[r²SCAN+rVV10] amorphous SiO2 with 4.1 OH/nm², reaction O-H* + Mo(NtBu)2(NMe2)2 → O-Mo(NtBu)2(NMe2)* + HNMe2 (Mo(NtBu)2(NMe2)2 = bis(tert-butylimido)bis(dimethylamido)molybdenum) at a full inhibitor layer of (dimethylamino)trimethylsilane (bound by SiMe3(NMe2) + H* → SiC3H9* + C2H7N; 2.8 per nm²), less one molecule per cell,, lateral cell area: 1.45 nm² (remark: not checked against measurements; one patch of a glass that a learned potential made; the slab has a lower form): ΔE_TS (vs. separated reactants) = -0.64 eV, ΔE‡ (from the adsorbed state) = 0.11 eV, final-state energy with products adsorbed, relative to reactants at infinite separation = -1.30 eV, E(separated products) − E(separated reactants) = -0.74 eV